First-principles data

a free-standing (111) film of 3 cation layers cut from cubic P-43m ZrO2 (bare, held to its symmetry) was studied in r²SCAN+rVV10 (remark: not checked against measurements; keeps its phase only while its symmetry is held), where its surface energy per unit area (mean of both faces) equals 1.39 J/m^2, its ΔE vs. bulk monoclinic (P21/c) equals 739.4 meV per cation, its excess energy over the most stable geometry identified for the same slab equals 8 meV per cation and its absolute value of the vacuum-level discontinuity across the film equals 0.05 eV. an unsupported (001) nanosheet comprising 5 cationic layers of m-HfO₂ (P21/c) (without adsorbed species) was studied in one-shot HSE06 on r²SCAN+rVV10 orbitals and geometries (remark: not checked against measurements), where its surface energy per unit area (mean of both faces) equals 1.61 J/m^2 and its ΔE vs. bulk monoclinic (P21/c) equals 530.3 meV per cation. Within r²SCAN+rVV10, an unsupported (111) nanosheet comprising 3 cationic layers of orthorhombic Pca21-Hf₀.₅Zr₀.₅O₂ (polarization along c, alternating Hf and Zr planes, 1×2 supercell, 1 O²⁻ moved from the negative to the positive surface per 91 Å² cell) (remark: not checked against measurements) is found to have a surface energy per unit area (mean of both faces) of 1.57 J/m^2, a ΔE vs. bulk monoclinic (P21/c) of 779.5 meV per cation, an energy of the parent bulk crystal relative to the bulk monoclinic (P21/c) phase of 38.7 meV per cation, a (E − E_bare)/N for N charge pairs placed on the film's surfaces of -0.272 eV, a vacuum level difference between the polar faces (positive minus negative) of 0.16 eV and an ionization potential change ΔI compared with the bare slab (bulk valence band top to vacuum level, both faces averaged) of -0.13 eV.